Calculated properties

vdW-DF-cx predicts that Bi₂SbS₃ (space group P3̄m1, #164) has an enthalpy of formation of -0.32 eV per atom. DFT-r2SCAN gives calcium metagermanate wollastonite (space group P1̄, #2) an enthalpy of formation of -2.52 eV per atom. When CaGeO3 (P-1) is measured, the formation enthalpy is -2.6642 eV/atom (triclinic, 298 K). r2SCAN+rVV10 gives Pd3As2Se4 (space group C2/c) an enthalpy of formation of -0.33 eV per atom. DFT-r2SCAN gives ScTi₄C₄O (space group I4/mmm, #139) an enthalpy of formation of -1.47 eV per atom. DFT-r2SCAN gives palladium ditelluride (space group Pnnm, #58) an enthalpy of formation of -0.29 eV per atom. In the lab, PdTe2 (P-3m1) shows a formation enthalpy of -75.75 kJ/mol (298.15 K, solution calorimetry). DFT-HSE06 gives Bi₁₂O₁₇(CO₃) (space group R3, #146) an enthalpy of formation of -1.15 eV per atom. HSEsol gives CsCuZnTiSe₄ (space group Ama2, #40) an enthalpy of formation of -1.09 eV per atom. DFT-r2SCAN predicts that Ba4Al6O13 (space group I-43m) has an enthalpy of formation of -3.26 eV per atom. DFT-r2SCAN predicts that YZr₂Co₂NiSb₃ (space group Imm2, #44) has an enthalpy of formation of -0.81 eV per atom. DFT-PBEsol predicts that CaLa₄Ti₄O₁₅ (space group P3̄c1, #165) has an enthalpy of formation of -3.39 eV per atom. r2SCAN+rVV10 predicts that Bi2Hg4TaO2F8 (space group Pc) has an enthalpy of formation of -2.10 eV per atom. r2SCAN+rVV10 predicts that LuScSbAs (space group R3m, #160) has an enthalpy of formation of -1.39 eV per atom. r2SCAN+rVV10 gives Th₂Sn₅N₂ (space group I4/mmm, #139) an enthalpy of formation of -0.82 eV per atom. DFT-r2SCAN predicts that lead scandium antimonate (space group R3, #146) has an enthalpy of formation of -2.06 eV per atom. DFT-r2SCAN gives Ni2RhIr2 (space group Cmcm) an enthalpy of formation of 0.06 eV per atom. r2SCAN+U gives CuBe₄CoO₆ (space group R3m, #160) an enthalpy of formation of -2.37 eV per atom. revTPSS predicts that Ce₂NbCo₂ (space group Immm, #71) has an enthalpy of formation of 0.03 eV per atom. DFT-r2SCAN gives Pt₅AsSe₃ (space group P2₁, #4) an enthalpy of formation of -0.38 eV per atom. DFT-PBEsol gives lithium auride (space group P4/mmm, #123) an enthalpy of formation of -0.50 eV per atom. DFT-r2SCAN gives La₄Pt₃ (space group R3̄c, #167) an enthalpy of formation of -1.13 eV per atom. r2SCANh predicts that Lu₂GeO₅ (space group Pnnm, #58) has an enthalpy of formation of -3.10 eV per atom. DFT-r2SCAN predicts that Y11AlF36 (space group P1) has an enthalpy of formation of -4.39 eV per atom. r2SCAN+U+rVV10 gives CuTeBrCl₄ (space group C2, #5) an enthalpy of formation of -0.62 eV per atom. DFT-r2SCAN predicts that palmierite-type Ba₃Nb₂O₈ has an enthalpy of formation of -3.16 eV per atom. DFT-r2SCAN predicts that Zr₂Ir (space group I4/mcm, #140) has an enthalpy of formation of -0.73 eV per atom. DFT-r2SCAN gives Y2VO4(PO4) (space group I-4m2) an enthalpy of formation of -3.30 eV per atom. DFT-HSE06 predicts that PbLuCuSe₂S (space group Pnma, #62) has an enthalpy of formation of -1.16 eV per atom. DFT-r2SCAN predicts that ScHf3B2BiS (space group P3m1) has an enthalpy of formation of -0.94 eV per atom. DFT-r2SCAN predicts that beta-HfB₂O₅ has an enthalpy of formation of -3.04 eV per atom. DFT-r2SCAN gives LiVRhIn (space group F4̄3m, #216) an enthalpy of formation of -0.30 eV per atom. DFT-r2SCAN predicts that ordered Mg₀.₂₅Zn₀.₇₅O (space group Pmn2₁, #31) has an enthalpy of formation of -1.95 eV per atom. r2SCAN+rVV10 predicts that TiNb₂ (space group P3̄m1, #164) (no spin) has an enthalpy of formation of 0.04 eV per atom.